{"formula": "thermal ALD, film: RuAl, starting surface: RuAl(100), Al-terminated, pulse sequence: RuCl4, AlH(CH3)2", "case": "doses: 10 Pa for 2 s then 100 Pa for 10 s, with 5 s purges", "xc": "a mean-field microkinetic model on rev-vdW-DF2 (worse than guessing on published processes)", "remark": "this model missed its lab check; growth from the precursor alone may be false; the cycles deposit an excess of the co-reactant's metal, off the film's composition; the amount may depend on the film's assumed reach; the co-reactant alone keeps depositing its own metal", "net growth per cycle (GPC) of Al at 300 °C [atoms/nm²]": 40, "net growth per cycle (GPC) of Ru at 300 °C [atoms/nm²]": 7.9}
{"formula": "thermal ABC-type ALD of NiAl (A = NiCl2, B = Al(CH3)2Cl, C = H2) on Al/Ni-terminated NiAl(110)", "case": "doses: 10 Pa for 2 s then 100 Pa for 10 s then 100 Pa for 10 s, with 5 s purges", "xc": "a mean-field microkinetic model on optB88-vdW//rev-vdW-DF2 (worse than guessing on published processes)", "remark": "this model missed its lab check; growth from the precursor alone may be false; self-limited growth, off the film's composition, with solid C favoured; the amount may depend on the film's assumed reach", "net growth per cycle (GPC) of Al at 400 °C [atoms/nm²]": 29, "net growth per cycle (GPC) of Ni at 400 °C [atoms/nm²]": 19}
{"formula": "thermal ALD of IrAl on Al/Ir-terminated IrAl(110) from IrCl(CO)3, then AlH(CH3)2", "case": "doses: 10 Pa for 2 s then 100 Pa for 10 s, with 5 s purges", "xc": "a mean-field microkinetic model on optB88-vdW//rev-vdW-DF2 (worse than guessing on published processes)", "remark": "this model missed its lab check; growth from the precursor alone may be false; the model has no sink for the precursor's carbon, so any that stays limits growth; saturation is unsure, as dense layers rebuild the surface; unlimited, CVD-like growth from an endless supply of gas, with solid C favoured; the co-reactant alone keeps depositing its own metal", "net growth per cycle (GPC) of Al at 400 °C [atoms/nm²]": 85, "net growth per cycle (GPC) of Ir at 400 °C [atoms/nm²]": 64}
{"formula": "thermal ALD of Al3Sc on Al/Sc-terminated Al3Sc(111) from Sc(N(CH3)2)3, then Al(CH3)3", "case": "doses: 10 Pa for 2 s then 100 Pa for 10 s, with 5 s purges", "xc": "a mean-field microkinetic model on RPBE//rev-vdW-DF2 (worse than guessing on published processes)", "remark": "this model missed its lab check; growth from the precursor alone may be false; the model has no sink for the precursor's carbon, so any that stays limits growth; saturation is unsure, as dense layers rebuild the surface; no growth of Al3Sc, with solid C favoured; that may be false, as this functional puts deposition too far uphill; the co-reactant alone keeps depositing its own metal; the precursor alone deposits more if its residues can form a compound; not yet steady", "net growth per cycle (GPC) of Al at 300 °C [atoms/nm²]": 0.21, "net growth per cycle (GPC) of Sc at 300 °C [atoms/nm²]": 0.00}
{"formula": "Al3Ti growth by thermal ALD on the aluminum-terminated (110) surface of Al3Ti with TiCl4 as the first precursor and AlH3(N(CH3)3) as the second", "case": "doses: 10 Pa for 2 s then 100 Pa for 10 s, with 5 s purges", "xc": "a mean-field microkinetic model on rev-vdW-DF2 (worse than guessing on published processes)", "remark": "this model missed its lab check; some by-products' volatility is assumed; saturation is unsure, as dense layers rebuild the surface; the cycles deposit an excess of the co-reactant's metal; the co-reactant alone keeps depositing its own metal", "net growth per cycle (GPC) of Al at 100 °C [atoms/nm²]": 400000, "net growth per cycle (GPC) of Ti at 100 °C [atoms/nm²]": 0.087, "net growth per cycle (GPC) of Al at 400 °C [atoms/nm²]": 97000, "net growth per cycle (GPC) of Ti at 400 °C [atoms/nm²]": 0.00}
{"formula": "thermal ALD of CuAl2 on Al-terminated θ-CuAl2(001) from Cu(P(CH3)3)Cp, then AlH(CH3)2", "case": "doses: 10 Pa for 2 s then 100 Pa for 10 s, with 5 s purges", "xc": "a mean-field microkinetic model on rev-vdW-DF2 (worse than guessing on published processes)", "remark": "this model missed its lab check; the precursor already loosens a ligand as it lands; the model has no sink for the precursor's carbon, so any that stays limits growth; saturation is unsure, as dense layers rebuild the surface; the cycles deposit an excess of the co-reactant's metal, off the film's composition, with solid C favoured; the amount may depend on the film's assumed reach; the co-reactant alone keeps depositing its own metal", "net growth per cycle (GPC) of Al at 200 °C [atoms/nm²]": 110000, "net growth per cycle (GPC) of Cu at 200 °C [atoms/nm²]": 22}
{"formula": "thermal ALD of RhAl on Al/Rh-terminated RhAl(110) from Rh(C2H4)2Cp, then AlCl3, then H2", "case": "doses: 10 Pa for 2 s then 100 Pa for 10 s then 100 Pa for 10 s, with 5 s purges", "xc": "a mean-field microkinetic model on rev-vdW-DF2 (worse than guessing on published processes)", "remark": "this model missed its lab check; the model has no sink for the precursor's carbon, so any that stays limits growth; self-limited growth", "net growth per cycle (GPC) of Al at 300 °C [atoms/nm²]": 1.5, "net growth per cycle (GPC) of Rh at 300 °C [atoms/nm²]": 1.7, "net growth per cycle (GPC) of Al at 400 °C [atoms/nm²]": 1.5, "net growth per cycle (GPC) of Rh at 400 °C [atoms/nm²]": 1.9}
{"formula": "thermal AB-cycle ALD of CoAl (A = CoH(PF3)4, B = Al(C2H5)3) on Al/Co-terminated CoAl(110)", "case": "doses: 10 Pa for 2 s then 100 Pa for 10 s, with 5 s purges", "xc": "a mean-field microkinetic model on r2SCAN+rVV10//rev-vdW-DF2 (worse than guessing on published processes)", "remark": "this model missed its lab check; growth from the precursor alone may be false; the slab's lower magnetic state isn't used; no growth of CoAl, with solid AlF3 favoured; that may be false, as this functional puts deposition too far uphill", "net growth per cycle (GPC) of Al at 200 °C [atoms/nm²]": 0.00, "net growth per cycle (GPC) of Co at 200 °C [atoms/nm²]": 0.00}